Within GGA-PBEsol, the band of the Al-O stretch of OH bonded to two Al (one mode per cell) at the reacting site after the step O-H* + SiMe2(NMe2)2 → O-SiMe2(NMe2)* + HNMe2 on hydroxylated α-Al2O3(0001), with 15.3 bridging OH per nm² (1.4 nm² cell) (remark: not checked against measurements; the product may have lower forms; less sure, as it couples to atoms that were held; rough, from few k-points) is found to have an IIR per cell (in-plane, x + y) of 70 km/mol.
A Pt atom (bonded to 4 C, and to 4 Mo of the surface) of intact adsorbed Pt(MeCp)Me3 on bare Mo(110) (coverage 0.89 per nm²) was studied in RPBE ΔSCF on r²SCAN+rVV10 geometries (remark: its lab check passed, but had no case like this; partly dissociated, with a bond stretched by over 18%; its calibration, in a metal, may not carry over; less sure for a transition metal in a compound), where its binding energy of the Pt 4f7/2 photoemission line (zero at the Fermi level, calibrated using one measured line) equals 72.71 eV.
Within rev-vdW-DF2, MoOCl adsorbed on the Si-terminated Mo3Si(110) surface precovered with 14.8 Si atoms/nm² (slab cell with a surface area of 1.35 nm²) (remark: this method missed its lab check on clean surfaces; an adsorbed state may be short-lived; the layer has a lower arrangement that the search missed) is found to have a binding energy to the surface (negative if bound) of -5.15 eV and a change in adsorbate binding energy from the clean surface (positive = weakened, negative = strengthened) of 0.06 eV.
Within DD-r²SCAN, As on the O site in monoclinic ZrO2 (P21/c) (O site with 3 Zr ligands, mean bond length 2.09 Å, net spin moment 0 μB when the charge is +3 and 1 μB when it is +2, metastable geometry at charge +3) (remark: it has rearranged away from the named sites; one charge is never the lowest (negative U)) is found to have a mass-weighted atomic displacement between the relaxed +3 and +2 charge states of 4.97 amu^½ Å and a peak atomic displacement for the +3/+2 charge-state pair of 0.55 Å.
Within r²SCAN, a substitutional Ga impurity next to H in an interstitial position in diamond-cubic Ge (at the measured lattice, charge 0, Cs but nearly C3v symmetry, local vibrational mode: the highest of 3, mainly a stretch of Ge-H) (remark: rough, as the stretch pulls hard on its neighbours) is found to have a deuterium isotopic shift Δν in the harmonic approximation (D substituted for the defect H) of -620.8 1/cm and a ν(H)/ν(D) (harmonic, H → D at the defect) of 1.409.
gaseous AlMe(nPr) (name: methyl(propyl)aluminium) was studied in binary-encounter-Bethe (BEB) theory on Hartree-Fock orbitals with an ωB97M-V threshold (remark: this method missed its lab check), where its maximum total electron ionization cross section σ_max equals 14.9 Å².
Within DD-PBE0 on HSE06 geometries, B on Mg's site next to Na on Mg's site in MgO (Fm-3m) (charge -1, spin 1/2, about Cs symmetry, nucleus: O with 5 Mg at 1.95 to 2.05 Å, 2.75 Å from the atom with the most spin, mean of 2 alike) is found to have an isotropic ¹⁷O HFCC of -45.1 MHz, an A_dip(¹⁷O) (A∥ = A_iso + 2A_dip) of -4.82 MHz, a ¹⁷O quadrupolar coupling constant CQ of 1.76 MHz and a spin density integrated over the atom's Voronoi cell of 0.043 electrons.
Within LAK on r²SCAN geometries, an O atom (neighbours Ga at 1.84 Å (which has 4 O), Ga at 1.90 Å (4 O), In at 2.24 Å (4 O); 3.72 Å from the defect) at an O vacancy holding one H (charge 0; as H on metal; the missing O was bonded to 3 In and 1 Zn; nearest metals Zn at 1.8 Å, In at 1.9 Å, In at 2.3 Å, In at 2.3 Å and Ga at 3.5 Å) in InGaZnO4 in the amorphous state (remark: not checked against measurements; a learned potential made the glass; it may ionize in a larger cell; this form is never the stable one in HSE06) is found to have a contact hyperfine parameter for O-17 of -61.6 MHz, an oxygen-17 principal hyperfine parameter A of smallest magnitude of -55.7 MHz, a ¹⁷O hyperfine principal value (intermediate in magnitude) of -56.0 MHz and an oxygen-17 principal hyperfine parameter A of largest magnitude of -73.2 MHz.